## the second transition state in the aqueous cleavage of the Si-N bond of Si(NH2)2-NH in the ring Si(NH2)2NH(SiH2NH) (a cluster model of silicon nitride) by OH⁻, 3 further explicit waters, etchant at 1 mol/L, associative path; at this point: Si-N breaks and H transfer
B3LYP-D4/C-PCM results
Si-N distance (bond to the leaving group): 2.081 Å
magnitude of the imaginary frequency: 1037 cm-1

## amorphous Si3N4 with 4.3×10¹⁴ cm⁻² NH2 and 4.3×10¹⁴ cm⁻² NH, reaction N-H* + HfCp2Me2 → N-Hf(C5H5)Me2* + CpH (HfCp2Me2 = bis(cyclopentadienyl)dimethylhafnium), surface cell area 1.16 nm², p = 10 Pa
transition-state theory on r2SCAN+rVV10 results
remark: this method missed its lab check on sticking probabilities; an approximate top, which may be no true saddle; its edge-sharing tetrahedra may be unusually reactive; one patch of a glass that a learned potential made; the slab has a lower form; with estimated vibrations
log10 of the net rate per site in s⁻¹, ignoring competing reactions (150 °C): -15.6
log10 of the net rate per site in s⁻¹, ignoring competing reactions (250 °C): -13.0
log10 of the net rate per site in s⁻¹, ignoring competing reactions (350 °C): -11.2
log10 of the net rate per site in s⁻¹, ignoring competing reactions (450 °C): -9.9

## silicon-I, point defect Er_Si, relaxed off-site Er configuration, +1 charge state
r2SCAN results
remark: rough, as its electronic state depends on the k-points; sensitive to a small gap between the defect's levels
on-site force constant of Er (softest direction): 4.6 eV/Å²
on-site force constant of Er (intermediate direction): 7.4 eV/Å²
on-site force constant of Er (stiffest direction): 14.3 eV/Å²

## α-quartz silica, P_Si–C_Si complex, charge 0, spin 1/2, about C1 symmetry, nucleus: P with 4 O at 1.45 to 1.58 Å, part of the defect, 4.01 Å from the atom with the most spin
HSE06 results
remark: this charge is never the stable one; the isotropic part lacks core polarization
isotropic ³¹P hyperfine coupling a: 1.17 MHz
axial ³¹P hyperfine coupling b (A∥ = a + 2b): 0.40 MHz

## amorphous In-Ga-Zn oxide (In:Ga:Zn = 5:1:3), O atom (bonded to 2 In and 1 Ga at 1.83 to 2.12 Å), defect-free, quenched sample 2
r2SCAN results
remark: such values missed their lab check; a learned potential made the glass
quadrupole coupling C_Q of ¹⁷O: 4.79 MHz
field-gradient asymmetry η: 0.15

## hydrogenated amorphous silicon nitride (a-SiN:H, 20 at.% H, Si44N62H26 supercell), reaction Si-H + HF → Si-F + H2 of one molecule with one Si-H bond, for one 1.48 Å bond picked to give a low-energy transition state, where H bonded to 1 Si is displaced from a four-coordinate Si (H at 1.48 Å, N at 1.71, 1.76 and 1.79 Å)
transition-state theory on r2SCAN+rVV10 results
remark: not checked against measurements; the glass is a bond-switching model; other bonds change too; the highest of 2 saddles; a higher saddle may lie on the way; no tunnelling or back reaction
log10 of the prefactor in s⁻¹ (including the zero-point term, 900 °C): 13.4

## reaction Ti(Cp)* + H* → Ti* + CpH* on Al-terminated Al3Ti(110)
r2SCAN+rVV10//rev-vdW-DF2 results
remark: the same calculation in rev-vdW-DF2 missed its lab check; the saddle is only one stage's, and another may be higher; DFT didn't follow the whole path
activation barrier from the separately adsorbed reactants: 3.07 eV

## RuO(OH) on the Al-terminated (100) surface of RuAl
optB88-vdW//rev-vdW-DF2 results
remark: the same calculation in rev-vdW-DF2 missed its lab check
formation energy (against Ru(s), H2O(g) and H2(g)): -0.90 eV